{"formula": "Si(100)-(2×1):Cl with one Cl per dimer atom", "case": "etch step (*Si)2(*SiCl)Si• + ClF3(g) → (*Si)2(*SiCl)SiF + ClF2(g) (the dangling bond taking F from ClF3), 1.18 nm² slab model", "xc": "HSE06-D3(BJ)//r²SCAN+rVV10", "remark": "its k-points omit Γ, so the gap may be too wide", "calculated gap of the thin slab with its surface states (before the step) [eV]": 1.48, "highest occupied level of the slab (before the step, relative to vacuum) [eV]": -6.32, "lowest unoccupied level of the slab (before the step, relative to vacuum) [eV]": -4.84}
{"formula": "hydroxylated α-cristobalite SiO2(101) (4.9 OH/nm², single silanols)", "case": "etch step (*O)Si(OH)3 + HF(g) → *OH + SiF(OH)3(g) (HF breaking the last Si-O back bond; once the site has reacted with 2 H2O), 1.63 nm² slab model", "xc": "r²SCAN+rVV10", "calculated gap of the thin slab with its surface states (before the step) [eV]": 6.64, "calculated gap of the thin slab with its surface states (at the transition state) [eV]": 6.41, "calculated gap of the thin slab with its surface states (after the step, with any gaseous product gone) [eV]": 6.47}